{"compound": "Ba5O4", "space_group": "I4/m", "method": "r2SCAN+rVV10", "bulk modulus K [GPa]": 52}
{"compound": "ScCoSi", "space_group": "Pnma", "method": "DFT (r2SCAN)", "bulk modulus K [GPa]": 127}
{"compound": "Cr2Ru", "space_group": "Fd-3m", "method": "DFT (r2SCAN)", "bulk modulus K [GPa]": 274}
{"compound": "CaMgS₂", "space_group": "P3m1", "method": "DFT (r2SCAN)", "bulk modulus K [GPa]": 53}
{"compound": "Ag₂SnSe₃", "space_group": "Cmc2₁", "method": "DFT (r2SCAN)", "bulk modulus K [GPa]": 46}
{"compound": "Ti₅Re₄Zn", "space_group": "P4/mmm", "method": "DFT (r2SCAN)", "bulk modulus K [GPa]": 199}
{"compound": "Ta₂NiS₆", "space_group": "C2/m", "method": "r2SCAN+rVV10", "bulk modulus K [GPa]": 48}
{"compound": "BaB₂S₃O₁₃", "space_group": "Pnma", "method": "DFT (r2SCAN)", "bulk modulus K [GPa]": 36}
{"compound": "Cu₆Zn₅Ge", "space_group": "P2/m", "method": "r2SCAN+rVV10", "bulk modulus K [GPa]": 136}
{"compound": "Lu2RuIr3", "space_group": "P63/mmc", "method": "DFT (r2SCAN)", "bulk modulus K [GPa]": 219}
{"compound": "NaTmMo₂O₈", "space_group": "P4/nnc", "method": "DFT (r2SCAN)", "bulk modulus K [GPa]": 64}
{"compound": "Sc₂Zr₃Ge₄", "space_group": "P2₁/c", "method": "DFT (r2SCAN)", "bulk modulus K [GPa]": 112}